{"formula": "AlHf2NbO8", "sg": "I-4m2", "case": "ε_biax = -0.8% in the (001) plane", "xc": "HSE06", "out-of-plane strain normal to (001) [%]": 0.570}
{"formula": "AgZnNbO4", "sg": "I-4", "case": "ε_biax = +0.75% in the (001) plane", "xc": "HSE06", "out-of-plane strain normal to (001) [%]": -1.025}
{"formula": "U2OsC2", "sg": "I4/mmm", "case": "+3.6% biaxial strain in the (001) plane", "xc": "PBEsol", "out-of-plane strain normal to (001) [%]": -1.793}
{"formula": "ZrNi2In5", "sg": "I4/mmm", "case": "ε_biax = +1.5% in the (001) plane", "xc": "r2SCAN", "out-of-plane strain normal to (001) [%]": -1.398}
{"formula": "AgPbSeF", "sg": "P4/nmm", "case": "ε_biax = +2% in the (001) plane", "xc": "HSE06", "out-of-plane strain normal to (001) [%]": -2.574}
{"formula": "HfTiNbSn", "sg": "P4mm", "case": "ε_biax = -0.8% in the (001) plane", "xc": "r2SCAN", "out-of-plane strain normal to (001) [%]": 0.770}
{"formula": "TaPt6Sn", "sg": "P4/mmm", "case": "ε_biax = -3% in the (001) plane", "xc": "r2SCAN", "out-of-plane strain normal to (001) [%]": 3.490}
{"formula": "Ta3Nb2Rh", "sg": "P4/mmm", "case": "ε_biax = +0.75% in the (001) plane", "xc": "r2SCAN", "out-of-plane strain normal to (001) [%]": -0.758}
{"formula": "Ta2WGe2", "sg": "P4/mbm", "case": "ε_biax = -3% in the (001) plane", "xc": "r2SCAN", "out-of-plane strain normal to (001) [%]": 3.609}
{"formula": "MoPt3Cu2", "sg": "P4/mmm", "case": "ε_biax = +0.5% in the (001) plane", "xc": "r2SCAN", "out-of-plane strain normal to (001) [%]": -0.681}
{"formula": "K6ZnCdH10", "sg": "I-42m", "case": "ε_biax = -2% in the (001) plane", "xc": "r2SCAN", "out-of-plane strain normal to (001) [%]": 1.373}
{"formula": "TaMoCo4Al2", "sg": "P4/mmm", "case": "-0.75% biaxial strain in the (001) plane", "xc": "PBEsol", "out-of-plane strain normal to (001) [%]": 1.061}
{"formula": "TaV5Rh2", "sg": "P-4m2", "case": "ε_biax = -1% in the (001) plane", "xc": "r2SCAN", "out-of-plane strain normal to (001) [%]": 0.613}
{"formula": "PtCu3", "sg": "P4/nmm", "case": "ε_biax = -1.2% in the (001) plane", "xc": "r2SCAN", "out-of-plane strain normal to (001) [%]": 2.114}
{"formula": "W2Ir4CuNi", "sg": "P4/nmm", "case": "ε_biax = +1.5% in the (001) plane", "xc": "r2SCAN", "out-of-plane strain normal to (001) [%]": -1.672}
{"formula": "CrRh2Pb", "sg": "I4/mmm", "case": "+1% biaxial strain in the (001) plane", "xc": "r2SCAN", "out-of-plane strain normal to (001) [%]": -1.169}